Simulation summary

DFT (r2SCAN) gives Mn₃Co₄Ge (#166) a net magnetic moment of 1.63 μB/atom. DFT (r2SCAN) gives the (112) surface of MnCoAs (#62) a surface energy of 1.19 J/m2.